When the reaction Hf(NMe2)4 → HfC8H24N4(H)* (in which the surface's O-H bond parts, with what it took from the surface in brackets; Hf(NMe2)4 = tetrakis(dimethylamido)hafnium) at a full inhibitor layer of imidazole (bound by imidazole + OH* → C3H3N2* + H2O; 3.3 per nm²), less one molecule per cell, on amorphous HfO2 film surface with an areal OH density of 6.7/nm² (in-plane cell area 1.19 nm², pressure of the gas 10 Pa) is calculated with transition-state theory on r2SCAN+rVV10 (remark: not checked against measurements; from a constrained structure, not a true saddle; one patch of a glass that a learned potential made; the product can fall back, so it assumes a further step that takes 1 s; with estimated vibrations), the log10(r_net / s⁻¹) per site at 150 °C, competing reactions neglected is 2.5, the log10(r_net / s⁻¹) per site at 250 °C, competing reactions neglected is -1.9 and the log10(r_net / s⁻¹) per site at 350 °C, competing reactions neglected is -4.9. When the reaction [C6H6N]* + InCp → C5H5* + [C6H6N]In (InCp = (cyclopentadienyl)indium) at a full inhibitor layer of aniline (bound by aniline → C6H6N* + ½ H2; 4.5 per nm²) on TiN(100) (clean surface) (in-plane cell area 1.78 nm², pressure of the gas 10 Pa) is calculated with transition-state theory on r2SCAN+rVV10 (remark: not checked against measurements; from a constrained structure, not a true saddle; its electronic state is in doubt; with estimated vibrations), the Arrhenius activation energy E_a with the adsorbed state as initial state, T = 250 °C is 3.97 eV, the log10 of the frequency factor for reaction of the adsorbed molecule in s⁻¹ at 250 °C is 12.5 and the log10(k/s⁻¹) from the adsorbed state at 250 °C is -25.7.